Calculated properties

Task: estimate the hybrid DFT (HSE06) result for interstitial Zn in diamond-cubic Ge (Fd-3m) (at the measured lattice, charge +1, spin 1/2, about Td symmetry, nucleus: Ge with 4 Ge at 2.45 Å, 7.36 Å from the atom with the most spin, mean of 4 alike) (remark: probably depends on the cell's size; the isotropic part lacks core polarization).
Answer: isotropic ⁷³Ge hyperfine constant -1.54 MHz and ⁷³Ge axial hyperfine parameter b (defined by A∥ = a + 2b) -0.03 MHz

Task: estimate the PBEsol on HSE06 geometries result for the $\mathrm{F_{O}}$-$\mathrm{Y_{Ge}}$ associate in alpha-quartz GeO$_{2}$ (P3$_{1}$21) (charge +1, spin 1/2, about C1 symmetry, nucleus: Ge with 4 O at 1.71 to 1.77 Å, 4.03 Å from the atom with the most spin) (remark: the isotropic part lacks core polarization).
Answer: isotropic ⁷³Ge hyperfine constant 3.35 MHz and ⁷³Ge axial hyperfine parameter b (defined by A∥ = a + 2b) -0.11 MHz